{"formula": "W4PtCuAl10", "sg": "Fmmm", "xc": "HSE06", "density of states within about 0.4 eV of the Fermi energy [states/eV per atom]": 0.226}
{"formula": "Co2WSi2", "sg": "I4/mmm, tetragonal", "case": "Nb_W, 1-in-5 replacement", "xc": "r2SCAN+rVV10+SOC", "remark": "doubtful: the average over energy may be far from the value at the Fermi level itself, and can even change the other way", "density of states within about 0.4 eV of the Fermi energy [states/eV per atom]": 0.590}
{"formula": "ordered HfGa0.5Al1.5", "sg": "R-3m, rhombohedral", "xc": "PBEsol+SOC", "density of states within about 0.4 eV of the Fermi energy [states/eV per atom]": 0.359}
{"formula": "Ti5Ru6Al", "sg": "Immm, orthorhombic", "case": "V_Ti⁰ (site 1 of 3), 24-atom supercell", "xc": "r2SCAN", "density of states within about 0.4 eV of the Fermi energy [states/eV per atom]": 0.563}
{"formula": "Y2Rh3GaGe4", "sg": "P-4m2, tetragonal", "xc": "PBEsol", "density of states within about 0.4 eV of the Fermi energy [states/eV per atom]": 0.484}
{"formula": "ZrCuAl2", "sg": "P4/mmm, tetragonal", "case": "C_i⁰, 32-atom supercell", "xc": "PBEsol", "density of states within about 0.4 eV of the Fermi energy [states/eV per atom]": 0.361}
{"formula": "HfZrTi2Al3", "sg": "Amm2, orthorhombic", "xc": "TM", "density of states within about 0.4 eV of the Fermi energy [states/eV per atom]": 0.635}
{"formula": "Sc4Pt2PdCu", "sg": "R-3m, rhombohedral", "case": "Ga_Pt, 1-in-8 replacement", "xc": "r2SCAN", "density of states within about 0.4 eV of the Fermi energy [states/eV per atom]": 0.582}